First-principles data

monoclinic Ba2SrY2Cu2PtO10 [C2/m] / r2SCAN / electron effective mass along [010]: 9.0 m_e / electron effective mass along a: 19 m_e
cubic GaCr2Se4 [Fd-3m] / r2SCAN / absorption cross section per particle volume (C_abs/V) for a small sphere immersed in water, 400 to 700 nm: 9.5 μm²/μm³ / absorption cross section per particle volume (C_abs/V) for a small sphere immersed in water, 700 to 1350 nm: 8.8 μm²/μm³